Q: What does r2SCAN meta-GGA give for Ta3CoB5 (space group P-62c)?
A: The epitaxial strain on ZnO(0001) at the optimal symmetry-conserving lattice match is 1.0 %, the area of the smallest interface cell matching the ZnO(0001) substrate to within 2% is 27 Å², the misfit strain ε on the ZnO(0001) substrate (optimal simple match with symmetry preserved) is 1.0 % and the strain ε at the optimal simple lattice match with ZnO(0001) is 1.0 %.

Task: estimate the r2SCAN meta-GGA result for Re2Si (space group P-62m).
Answer: epitaxial strain on ZnO(0001) at the optimal symmetry-conserving lattice match 6.3 %, area of the smallest interface cell matching the ZnO(0001) substrate to within 2% 190 Å², misfit strain ε on the ZnO(0001) substrate (optimal simple match with symmetry preserved) 6.3 % and strain ε at the optimal simple lattice match with ZnO(0001) 6.3 %

Task: estimate the r2SCAN meta-GGA result for HfRe3CoIr3 (space group P-6m2).
Answer: epitaxial strain on ZnO(0001) at the optimal symmetry-conserving lattice match 1.9 %, area of the smallest interface cell matching the ZnO(0001) substrate to within 2% 27 Å², misfit strain ε on the ZnO(0001) substrate (optimal simple match with symmetry preserved) 1.9 % and strain ε at the optimal simple lattice match with ZnO(0001) 1.9 %